DFT results

crystal  system  functional  transition level above valence band (+3/+1) [eV]  transition level below conduction band (+3/+1) [eV]  transition level above valence band (+1/0) [eV]  transition level below conduction band (+1/0) [eV]  transition level above valence band (0/-1) [eV]  transition level below conduction band (0/-1) [eV]
γ-silicon nitride  C at the N position  HSE06  0.89  3.86  1.06  3.69  1.63  3.12